Calculated properties

## TiGe3O8 in #47, Sb at the Ge position (site 2 of 3), 1 in 9
DFT (PBEsol) results
remark: doubtful
total spin moment m_s of the cell: 0.033 μB
maximum local spin moment: 0.009 μB

## Ni2In3 in #164, Sc at the Ni position, 5.56% Sc
BEEF-vdW results
density of states within about 0.4 eV of the Fermi energy: 0.369 states/eV per atom

## Ba4Mg3Ag in #123, Pb at the Mg position (14-fold site), 1 in 12
TM results
density of states within about 0.4 eV of the Fermi energy: 0.950 states/eV per atom

## Mn3Rh2Se8 in C2/m
MACE-MPA-0 (machine-learned potential) results
remark: not the ground state
G_H: 14.53 GPa
Young's modulus (Voigt–Reuss–Hill average): 38.79 GPa
VRH Poisson's ratio: 0.335
isotropic aggregate V_P: 3.190 km/s
polycrystalline shear wave velocity: 1.589 km/s
elastic-constant Debye temperature T_D: 188.8 K

## IrF4(100) slab in #43, 11.7 Å film
DFT (PBEsol) results
magnetic moment: 0.4 μB/atom

## Mg3PdCu in Cmcm
DFT (PBEsol) results
volume: 17 Å³/atom

## Y7RuO12 in #2, far pair
DFT (PBEsol) results
remark: doubtful: the cells may differ in a second way, such as a distortion that only some of them made, so their differences needn't come from the stated change
defect pairing energy (negative when pairing is favourable): -0.088 eV

## Hf6Zr2CN7 in #47, neutral vacancy on the Zr sublattice (next to 2 C and 4 N), 32-atom cell, from the pure elements
DFT-LDA results
remark: doubtful: it includes the strain energy of another functional's geometry
formation enthalpy: 4.9 eV